Computed values

monoclinic AlVTe₄ [P2/m, monoclinic] | LDA | net spin moment 0.05 μB/atom
(010) monoclinic Fe₂CoNi surface [Cm, monoclinic], 6.3 Å thick | GGA-PBE | net spin moment 2.01 μB/atom
(001) cubic Ni surface [Fm-3m, cubic], 15.6 Å thick | GGA-PBEsol | net spin moment 0.67 μB/atom
SbVN2Cl2 [R3m], sheet, 1 layer | vdW-DF-C09 | net spin moment 0.04 μB/atom
(111) Cu3Au-type PtNi₃ surface, 8.4 Å thick | GGA-PBE | net spin moment 0.66 μB/atom
rhombohedral VCl₃ [R-3, rhombohedral], nanosheet, 2 layers thick | r2SCAN+rVV10 | net spin moment 0.50 μB/atom
rhombohedral RhCo [R-3m, rhombohedral] | GGA-PBEsol | net spin moment 1.15 μB/atom
triclinic TaNbMo₂O₈ [P-1, triclinic] | GGA-PBE | net spin moment 0.49 μB/atom
Mn2FeNi [P4/mmm] | r²SCAN | net spin moment 1.99 μB/atom
VCrBr₅Cl, nanosheet | GGA-PBEsol | net spin moment 0.62 μB/atom
(11-20) trigonal MgMnMo₂N₄ surface [P-3m1, trigonal], 5.7 Å thick | GGA-PBEsol | net spin moment 0.32 μB/atom
MnSe, slab cut parallel to the (001) plane, thickness ≈ 8 Å | PW91 (remark: not the ground state) | net spin moment 2.32 μB/atom